Calculated properties

Within ωB97M-V//ωB97X-D3(BJ), gaseous MnMe2 (name: dimethylmanganese) (remark: spin-contaminated) is found to have a C 2p contribution to the orbital from which the electron is removed in vertical ionisation of 88 %, a C 2s contribution to the orbital from which the electron is removed in vertical ionisation of 6 %, a proportion of the orbital losing an electron on vertical ionization that is not described by the free atoms' occupied shells of 4 % and a root-mean-square radius of the orbital emptied on vertical ionisation of 2.1 Å.
Within CCSD(T)//ωB97X-D3(BJ), the gas-phase dissociative ionization e⁻ + N(OH) → N⁺ + OH + 2 e⁻ (remark: not checked against measurements) is found to have a 0 K thermochemical threshold energy of 17.42 eV.
cleavage of the NBr$_2$–H bond in gas-phase NHBr$_2$ was studied in B2GP-PLYP-D3(BJ)//ωB97X-D3(BJ) (remark: not checked against measurements), where its bond dissociation energy D_0 equals 3.43 eV.
An O atom (of a hydroxyl; neighbours Ga at 2.00 Å (which has 4 O), In at 2.05 Å (6 O); H at 0.979 Å; 0.98 Å from the defect) at interstitial H (charge -1; as a hydroxyl; nearest metals Ga at 2.5 Å, In at 2.6 Å, Ga at 2.7 Å, Ga at 3.0 Å and Ga at 3.1 Å) in non-crystalline In-Ga oxide of metal composition In:Ga = 1:5 was studied in HSE06 ΔSCF on r²SCAN geometries (remark: a learned potential made the glass; metals trap two of the electrons, and in HSE06 such forms are almost never as stable as charge +1; without the cell's charged background, about 0.2 eV higher per unit of positive charge), where its XPS chemical shift ΔE$_b$ of the O 1s level relative to its mean in the defect-free film equals 0.19 eV.